Bi5Si3 [Pm-3m] was studied in revPBE (remark: doubtful: it includes the strain energy of another functional's geometry), where its ΔH_mix from the Pm-3m end members Si and Bi equals 292.7 meV per atom. Bi7Si [Pm-3m, #221] was studied in revPBE (remark: doubtful: it includes the strain energy of another functional's geometry), where its ΔH_mix from the Pm-3m end members Si and Bi equals 139.2 meV per atom.